First-principles data

Compound, Case, Method, Remark, "Surface excess stress per side of the slab, parallel to the 2.90 Å cell axis (negative if compressive) [N/m]", Excess stress per surface transverse to the 2.90 Å cell edge (positive values tensile) [N/m], Unsigned excess shear stress τ per film face along the cell's 2.90 Å side [N/m]
unsupported (-201) nanosheet of 2 cation layers taken from the θ polymorph of Al2O3 (C2/m), "orientation given in the axes of a 11.8 × 2.9 × 5.6 Å cell, both faces clean", r2SCAN+rVV10, "not checked against measurements; the film left that phase as it relaxed, and what it became depends on the search", 1.44, -0.99, 0.00